We ran r2SCAN on Pt₄Sc₃Ca (P4/mmm, #123) and found that its interband contribution to ε_2 at 0.5 eV is 38, its interband contribution to ε_2 at 0.75 eV is 31, its interband contribution to ε_2 at 1 eV is 27, its interband contribution to ε_2 at 1.25 eV is 20, its interband contribution to ε_2 at 1.5 eV is 12 and its interband contribution to ε_2 at 2 eV is 8.7.
We ran r2SCAN on Nb4Sn2C (Pbam) and found that its interband contribution to ε_2 at 3 eV is 16 and its interband contribution to ε_2 at 5 eV is 12.
When Au₄GeBi₅ (C2/m, #12) is calculated with r2SCAN+rVV10, the interband contribution to ε_2 at 3 eV is 13 and the interband contribution to ε_2 at 5 eV is 4.3.
We ran r2SCAN on MgIn11 (P4/mmm) and found that its interband contribution to ε_2 at 0.5 eV is 181, its interband contribution to ε_2 at 0.75 eV is 84, its interband contribution to ε_2 at 1 eV is 67, its interband contribution to ε_2 at 1.25 eV is 44, its interband contribution to ε_2 at 1.5 eV is 34 and its interband contribution to ε_2 at 2 eV is 14.
When Hf₄BN₂ (Cmcm, #63) is calculated with r2SCAN, the interband contribution to ε_2 at 3 eV is 12 and the interband contribution to ε_2 at 5 eV is 7.3.
We ran r2SCAN on Ga₄Cu₃ (C2/m, #12) and found that its interband contribution to ε_2 at 0.5 eV is 105, its interband contribution to ε_2 at 0.75 eV is 57, its interband contribution to ε_2 at 1 eV is 38, its interband contribution to ε_2 at 1.25 eV is 28, its interband contribution to ε_2 at 1.5 eV is 25 and its interband contribution to ε_2 at 2 eV is 27.
We ran r2SCAN+rVV10 on BaSrZnGa (R3m) and found that its interband contribution to ε_2 at 3 eV is 3.9 and its interband contribution to ε_2 at 5 eV is 3.5.
We ran r2SCAN on Ti2Fe3Zn (P63/mmc) and found that its interband contribution to ε_2 at 0.5 eV is 68, its interband contribution to ε_2 at 0.75 eV is 50, its interband contribution to ε_2 at 1 eV is 38, its interband contribution to ε_2 at 1.25 eV is 38, its interband contribution to ε_2 at 1.5 eV is 34 and its interband contribution to ε_2 at 2 eV is 25.
When Sr6Ge2ON (Fm-3m) is calculated with r2SCAN+rVV10, the interband contribution to ε_2 at 3 eV is 8.2 and the interband contribution to ε_2 at 5 eV is 5.0.
We ran r2SCAN on In₅RhLa (P4/mmm, #123) and found that its interband contribution to ε_2 at 3 eV is 12 and its interband contribution to ε_2 at 5 eV is 6.8.
We ran r2SCAN on Zn₆RhNiBa₂ (R-3m, #166) and found that its interband contribution to ε_2 at 0.5 eV is 63, its interband contribution to ε_2 at 0.75 eV is 32, its interband contribution to ε_2 at 1 eV is 21, its interband contribution to ε_2 at 1.25 eV is 13, its interband contribution to ε_2 at 1.5 eV is 13 and its interband contribution to ε_2 at 2 eV is 17.
When InMgSr (Pnma, #62) is calculated with r2SCAN, the interband contribution to ε_2 at 0.5 eV is 45, the interband contribution to ε_2 at 0.75 eV is 28, the interband contribution to ε_2 at 1 eV is 29, the interband contribution to ε_2 at 1.25 eV is 19, the interband contribution to ε_2 at 1.5 eV is 25 and the interband contribution to ε_2 at 2 eV is 18.
When La2Ga (Pnma) is calculated with r2SCAN, the interband contribution to ε_2 at 0.5 eV is 59, the interband contribution to ε_2 at 0.75 eV is 47, the interband contribution to ε_2 at 1 eV is 49, the interband contribution to ε_2 at 1.25 eV is 37, the interband contribution to ε_2 at 1.5 eV is 36 and the interband contribution to ε_2 at 2 eV is 27.
We ran r2SCAN+rVV10 on BaSrRhCu (R3m) and found that its interband contribution to ε_2 at 0.5 eV is 59, its interband contribution to ε_2 at 0.75 eV is 45, its interband contribution to ε_2 at 1 eV is 23, its interband contribution to ε_2 at 1.25 eV is 13, its interband contribution to ε_2 at 1.5 eV is 11 and its interband contribution to ε_2 at 2 eV is 13.
When Au₄Ag₄Ca (I4/mmm, #139) is calculated with r2SCAN, the interband contribution to ε_2 at 0.5 eV is 68, the interband contribution to ε_2 at 0.75 eV is 36, the interband contribution to ε_2 at 1 eV is 25, the interband contribution to ε_2 at 1.25 eV is 20, the interband contribution to ε_2 at 1.5 eV is 14 and the interband contribution to ε_2 at 2 eV is 8.9.
We ran r2SCAN on Au₅Cu₄Pt (P4/mmm, #123) and found that its interband contribution to ε_2 at 0.5 eV is 76, its interband contribution to ε_2 at 0.75 eV is 23, its interband contribution to ε_2 at 1 eV is 13, its interband contribution to ε_2 at 1.25 eV is 10, its interband contribution to ε_2 at 1.5 eV is 10 and its interband contribution to ε_2 at 2 eV is 10.
When Sn₃Ru₂Ti₃ (P-62m, #189) is calculated with r2SCAN, the interband contribution to ε_2 at 0.5 eV is 50, the interband contribution to ε_2 at 0.75 eV is 48, the interband contribution to ε_2 at 1 eV is 49, the interband contribution to ε_2 at 1.25 eV is 43, the interband contribution to ε_2 at 1.5 eV is 31 and the interband contribution to ε_2 at 2 eV is 30.
When RhMnGe (Ima2, #46) is calculated with r2SCAN, the interband contribution to ε_2 at 0.5 eV is 30, the interband contribution to ε_2 at 0.75 eV is 30, the interband contribution to ε_2 at 1 eV is 32, the interband contribution to ε_2 at 1.25 eV is 31, the interband contribution to ε_2 at 1.5 eV is 25 and the interband contribution to ε_2 at 2 eV is 18.
When Y₈SiSe₃S₄ (R-3m, #166) is calculated with r2SCAN, the interband contribution to ε_2 at 0.5 eV is 52, the interband contribution to ε_2 at 0.75 eV is 37, the interband contribution to ε_2 at 1 eV is 13, the interband contribution to ε_2 at 1.25 eV is 6.3, the interband contribution to ε_2 at 1.5 eV is 4.6 and the interband contribution to ε_2 at 2 eV is 3.5.
We ran r2SCAN on Ca2Pt4AlSn3 (P-4m2) and found that its interband contribution to ε_2 at 0.5 eV is 89, its interband contribution to ε_2 at 0.75 eV is 69, its interband contribution to ε_2 at 1 eV is 32, its interband contribution to ε_2 at 1.25 eV is 22, its interband contribution to ε_2 at 1.5 eV is 17 and its interband contribution to ε_2 at 2 eV is 8.6.
We ran r2SCAN on Zn₃WHf₄ (P4/mmm, #123) and found that its interband contribution to ε_2 at 3 eV is 17 and its interband contribution to ε_2 at 5 eV is 9.2.
When Zn₃Cu₂Ta (P4/mmm, #123) is calculated with r2SCAN, the interband contribution to ε_2 at 3 eV is 13 and the interband contribution to ε_2 at 5 eV is 8.2.
We ran r2SCAN on CuCa₃Ba (Pm-3m, #221) and found that its interband contribution to ε_2 at 0.5 eV is 28, its interband contribution to ε_2 at 0.75 eV is 40, its interband contribution to ε_2 at 1 eV is 32, its interband contribution to ε_2 at 1.25 eV is 20, its interband contribution to ε_2 at 1.5 eV is 12 and its interband contribution to ε_2 at 2 eV is 6.3.
We ran r2SCAN on K2LiCdF6 (Fm-3m) and found that its interband contribution to ε_2 at 3 eV is 0.63 and its interband contribution to ε_2 at 5 eV is 0.00.
We ran r2SCAN on CaAuZnGe2 (I-4m2) and found that its interband contribution to ε_2 at 0.5 eV is 10, its interband contribution to ε_2 at 0.75 eV is 11, its interband contribution to ε_2 at 1 eV is 16, its interband contribution to ε_2 at 1.25 eV is 22, its interband contribution to ε_2 at 1.5 eV is 20 and its interband contribution to ε_2 at 2 eV is 15.
We ran r2SCAN on PdTh (Pnma, #62) and found that its interband contribution to ε_2 at 0.5 eV is 74, its interband contribution to ε_2 at 0.75 eV is 55, its interband contribution to ε_2 at 1 eV is 49, its interband contribution to ε_2 at 1.25 eV is 45, its interband contribution to ε_2 at 1.5 eV is 31 and its interband contribution to ε_2 at 2 eV is 17.
We ran r2SCAN on Pd₃Ba₂P (Pmm2, #25) and found that its interband contribution to ε_2 at 3 eV is 9.1 and its interband contribution to ε_2 at 5 eV is 4.3.
We ran r2SCAN on Mg2Cu2Ga (Immm) and found that its interband contribution to ε_2 at 3 eV is 15 and its interband contribution to ε_2 at 5 eV is 3.8.
When AuPd₃Ca₂ (R-3m, #166) is calculated with r2SCAN, the interband contribution to ε_2 at 0.5 eV is 35, the interband contribution to ε_2 at 0.75 eV is 37, the interband contribution to ε_2 at 1 eV is 39, the interband contribution to ε_2 at 1.25 eV is 25, the interband contribution to ε_2 at 1.5 eV is 27 and the interband contribution to ε_2 at 2 eV is 15.
When AlIrRhHf (I-4m2, #119) is calculated with r2SCAN, the interband contribution to ε_2 at 3 eV is 12 and the interband contribution to ε_2 at 5 eV is 13.
We ran r2SCAN on Mg2PdSn (P63/mmc) and found that its interband contribution to ε_2 at 0.5 eV is 20, its interband contribution to ε_2 at 0.75 eV is 11, its interband contribution to ε_2 at 1 eV is 13, its interband contribution to ε_2 at 1.25 eV is 24, its interband contribution to ε_2 at 1.5 eV is 28 and its interband contribution to ε_2 at 2 eV is 26.
When C16H8Br4I3S12 (P-1) is calculated with r2SCAN+rVV10, the interband contribution to ε_2 at 3 eV is 2.5 and the interband contribution to ε_2 at 5 eV is 2.7.